Computed values

LuAg3Br6 (P21/c) by r2SCAN+rVV10 → ΔEf -1.05 eV per atom
monoclinic Ti4O3N2 (C2/m) by r²SCAN → ΔEf -2.57 eV per atom